{"compound": "La2O2Te", "space_group": "I4/mmm", "method": "BSE on r²SCAN", "O K-edge linear dichroism [Mb]": 1.12, "E_CBM − E_peak for the first O K-edge XANES peak (BSE) [eV]": -0.6}
{"compound": "polar orthorhombic ZrO2", "method": "BSE on r²SCAN", "O K-edge linear dichroism [Mb]": 1.19, "E_CBM − E_peak for the first O K-edge XANES peak (BSE) [eV]": 0.7}
{"compound": "monoclinic Rb2MoO4", "method": "BSE on r²SCAN", "O K-edge linear dichroism [Mb]": 2.94, "E_CBM − E_peak for the first O K-edge XANES peak (BSE) [eV]": 3.9}
{"compound": "cerium zirconium oxide (Ce2ZrO6)", "space_group": "P-3m1", "method": "BSE on r²SCAN", "O K-edge linear dichroism [Mb]": 1.11, "E_CBM − E_peak for the first O K-edge XANES peak (BSE) [eV]": 0.6}
{"compound": "Dy3BiO4Cl4", "space_group": "Amm2", "method": "BSE on r²SCAN", "O K-edge linear dichroism [Mb]": 2.48, "E_CBM − E_peak for the first O K-edge XANES peak (BSE) [eV]": 1.3}
{"compound": "potassium copper oxide (KCuO)", "space_group": "I4/mmm", "method": "BSE on r²SCAN", "O K-edge linear dichroism [Mb]": 1.79, "E_CBM − E_peak for the first O K-edge XANES peak (BSE) [eV]": 0.8}
{"compound": "BZT (Ba3ZnTa2O9)", "method": "BSE on r²SCAN", "O K-edge linear dichroism [Mb]": 0.46, "E_CBM − E_peak for the first O K-edge XANES peak (BSE) [eV]": 1.3}
{"compound": "thallium barium oxide (Tl2BaO2)", "space_group": "R-3m", "method": "BSE on r²SCAN", "O K-edge linear dichroism [Mb]": 1.29, "E_CBM − E_peak for the first O K-edge XANES peak (BSE) [eV]": 0.0}
{"compound": "orthorhombic La2Ti2O7", "space_group": "Cmc2_1", "method": "BSE on r²SCAN", "O K-edge linear dichroism [Mb]": 1.95, "E_CBM − E_peak for the first O K-edge XANES peak (BSE) [eV]": 0.7}
{"compound": "lanthanum cobalt gallium oxide (La2CoGaO6)", "space_group": "C2/m", "method": "BSE on r²SCAN", "O K-edge linear dichroism [Mb]": 1.28, "E_CBM − E_peak for the first O K-edge XANES peak (BSE) [eV]": 1.0}
{"compound": "Dy2O2IBr", "space_group": "P4mm", "method": "BSE on r²SCAN", "O K-edge linear dichroism [Mb]": 1.41, "E_CBM − E_peak for the first O K-edge XANES peak (BSE) [eV]": 0.8}
{"compound": "sodium copper oxide (NaCuO)", "space_group": "I4/mmm", "method": "BSE on r²SCAN", "O K-edge linear dichroism [Mb]": 1.42, "E_CBM − E_peak for the first O K-edge XANES peak (BSE) [eV]": 0.5}
{"compound": "Ba2NdAlO5", "space_group": "P21", "method": "BSE on r²SCAN", "O K-edge linear dichroism [Mb]": 1.78, "E_CBM − E_peak for the first O K-edge XANES peak (BSE) [eV]": 0.4}
{"compound": "Er2Si2O7", "space_group": "P21/c", "method": "BSE on r²SCAN", "O K-edge linear dichroism [Mb]": 1.946, "E_CBM − E_peak for the first O K-edge XANES peak (BSE) [eV]": 0.7}
{"compound": "xenotime TmPO4", "method": "BSE on r²SCAN", "O K-edge linear dichroism [Mb]": 1.25, "E_CBM − E_peak for the first O K-edge XANES peak (BSE) [eV]": 0.5}
{"compound": "Ruddlesden–Popper Dy2Ti2O5S2", "method": "BSE on r²SCAN", "O K-edge linear dichroism [Mb]": 0.62, "E_CBM − E_peak for the first O K-edge XANES peak (BSE) [eV]": 0.4}
{"compound": "yttrium hafnium oxide (Y2HfO5)", "space_group": "Cmcm", "method": "BSE on r²SCAN", "O K-edge linear dichroism [Mb]": 4.98, "E_CBM − E_peak for the first O K-edge XANES peak (BSE) [eV]": 0.5}
{"compound": "rhombohedral BaCeO3", "method": "BSE on r²SCAN", "O K-edge linear dichroism [Mb]": 0.377, "E_CBM − E_peak for the first O K-edge XANES peak (BSE) [eV]": 0.9}
{"compound": "α-cristobalite SiO2", "method": "BSE on r²SCAN", "O K-edge linear dichroism [Mb]": 0.229, "E_CBM − E_peak for the first O K-edge XANES peak (BSE) [eV]": -0.4}
{"compound": "orthorhombic inverse perovskite Sr3SiO", "method": "BSE on r²SCAN", "O K-edge linear dichroism [Mb]": 0.233, "E_CBM − E_peak for the first O K-edge XANES peak (BSE) [eV]": -1.6}
{"compound": "beta-V2O5", "space_group": "P2_1/m", "method": "BSE on r²SCAN", "O K-edge linear dichroism [Mb]": 5.57, "E_CBM − E_peak for the first O K-edge XANES peak (BSE) [eV]": 0.6}